First-principles data

Q: What does PBEsol on rescaled r2SCAN geometries give for cleavage on the (100) plane of tetragonal hafnium dioxide [P42/nmc] (tetragonal structure, cut between atomic planes 1.79 Å apart, with Hf and O outermost on both sides) (remark: not checked against measurements; may depend on the slab's thickness)?
A: The relaxed work of separation W_sep in the 1×1 surface cell (both surfaces combined) is 2.78 J/m².

Task: estimate the r²SCAN result for cleavage through a sheet of Ta on Ir sites in the (111) plane of cubic iridium [Fm-3m] (3.91 Ta per nm² or 1 per 4 primitive cells of the plane, neutral cell, cut between atomic planes 2.22 Å apart) (remark: not checked against measurements).
Answer: relaxed cleavage energy (sum over both faces) 5.26 J/m²

Task: estimate the PBEsol on rescaled r2SCAN geometries result for cleavage on the (100) plane of cubic CuBe [Pm-3m] (cut between atomic planes 1.34 Å apart, with Cu outermost on one side and Be on the other) (remark: not checked against measurements).
Answer: relaxed work of separation W_sep in the 1×1 surface cell (both surfaces combined) 4.36 J/m², unrelaxed work of separation (both surfaces combined) 4.51 J/m² and maximum traction under rigid separation (estimated at the r2SCAN peak-traction opening) 25.9 GPa

Q: What does r²SCAN give for cleavage on the (10-11) plane of hexagonal hafnium metal [P63/mmc] (cut between atomic planes 2.02 Å apart) (remark: not checked against measurements; r2SCAN probably overstates the clean faces' magnetism)?
A: The relaxed work of separation W_sep in the 1×1 surface cell (both surfaces combined) is 3.94 J/m², the unrelaxed work of separation (both surfaces combined) is 4.06 J/m², the maximum traction under rigid separation is 18.3 GPa, the displacement jump at peak traction is 0.6 angstrom and the rigid separation energy per cut bond is 0.66 eV.

Q: What does r²SCAN give for cleavage through a sheet of Cr on Rh sites in the (111) plane of Rh [Fm-3m] (4.0 Cr per nm² or 1 per 4 primitive cells of the plane, neutral cell, cut between atomic planes 2.19 Å apart) (remark: not checked against measurements; r2SCAN probably overstates the clean faces' magnetism)?
A: The relaxed cleavage energy (sum over both faces) is 4.59 J/m².

Task: estimate the PBEsol on rescaled r2SCAN geometries result for cleavage through a sheet of Sc on Cu sites in the (100) plane of Cu [Fm-3m] (3.92 Sc per nm² or 1 per 4 primitive cells of the plane, neutral cell, cut between atomic planes 1.79 Å apart) (remark: not checked against measurements).
Answer: relaxed cleavage energy (sum over both faces) 3.26 J/m²

Task: estimate the RPBE on rescaled r2SCAN geometries result for cleavage through a sheet of W on Mo sites in the (100) plane of cubic molybdenum [Im-3m] (2.52 W per nm² or 1 per 4 primitive cells of the plane, neutral cell, cut between atomic planes 1.58 Å apart) (remark: not checked against measurements; may be of another magnetic state).
Answer: relaxed cleavage energy (sum over both faces) 6.12 J/m²

Task: estimate the r²SCAN result for cleavage on the (10-10) plane of ZrB2 [P6/mmm] (AlB2-type structure, cut between atomic planes 0.91 Å apart, with B outermost on one side and Zr on the other) (remark: not checked against measurements; r2SCAN probably overstates the clean faces' magnetism).
Answer: relaxed work of separation W_sep in the 1×1 surface cell (both surfaces combined) 7.92 J/m², unrelaxed work of separation (both surfaces combined) 9.04 J/m², maximum traction under rigid separation 54.0 GPa, displacement jump at peak traction 0.6 angstrom and rigid separation energy per cut bond 0.91 eV

Q: What does r2SCAN+rVV10 on r2SCAN geometries give for cleavage on the (100) plane of orthorhombic Cu3Sn [Pmmn] (D0a structure, axes b < c < a, cut between atomic planes 1.35 Å apart, with Cu and Sn outermost on one side and Cu on the other) (remark: not checked against measurements)?
A: The relaxed work of separation W_sep in the 1×1 surface cell (both surfaces combined) is 2.85 J/m², the unrelaxed work of separation (both surfaces combined) is 3.21 J/m² and the maximum traction under rigid separation (estimated at the r2SCAN peak-traction opening) is 16.9 GPa.

Q: What does r2SCAN+rVV10 on r2SCAN geometries give for cleavage on the (100) plane of cubic aluminium antimonide [F-43m] (cut between atomic planes 1.54 Å apart, with Al outermost on one side and Sb on the other) (remark: not checked against measurements; the clean faces are a reconstruction, which may need heat to form; may depend on the slab's thickness)?
A: The relaxed work of separation W_sep in the 1×1 surface cell (both surfaces combined) is 3.02 J/m².

Task: estimate the PBEsol on rescaled r2SCAN geometries result for cleavage on the (211) plane of cubic cobalt monoaluminide [Pm-3m] (with a stepped cut in a cell of 4.88 × 7.98 Å) (remark: not checked against measurements).
Answer: ideal work of separation to form two relaxed surfaces in the most favorable configuration found with r2SCAN 5.62 J/m²